Computed values

compound & functional & remark & result \\
\hline
Hf₅Si₃(10-10) [P6₃/mcm] on a GaN(11-20) [P6₃mc] substrate & r2SCAN+rVV10 & this method failed a lab check: work of separation & work of separation 3.11 J/m² \\
C2/m TiO(001) on Fm-3m Cu(111), fit 4 & r2SCAN+rVV10 & - & work of separation 2.24 J/m²; shortest distance across 2.22 Å; contact potential -2.13 eV \\
Fm-3m Ag(100) on P-3m1 BaMg2Sb2(10-11), fit 3 & r2SCAN+rVV10 & this method failed a lab check: work of separation & work of separation 1.01 J/m² \\
CoSn₂(101) [I4/mcm] on a TiC(100) [Fm-3m] substrate & r2SCAN+rVV10 & - & work of separation 1.60 J/m²; shortest distance across 1.82 Å; contact potential -0.231 eV \\
BaBr₂(001) [Pnma] on a Rb₂PtS₂(011) [Immm] substrate, coincidence cell 2 & r2SCAN+rVV10 & - & work of separation 0.355 J/m²; shortest distance across 3.19 Å; interface dipole 1.76 eV \\
Ti(0001) [P6₃/mmc] on a MgTiO₃(0001) [R-3] substrate & r2SCAN+rVV10 & this method failed a lab check: work of separation & work of separation 2.67 J/m² \\
P63/mmc Ta4AlC3(0001) on P6322 BaAl2O4(0001) & r2SCAN+rVV10 & this method failed a lab check: work of separation & work of separation 2.44 J/m² \\
Pt(110) [Fm-3m] on a Nb₅Se₄(100) [I4/m] substrate & r2SCAN+rVV10 & - & work of separation 2.65 J/m²; shortest distance across 2.40 Å; contact potential 1.36 eV \\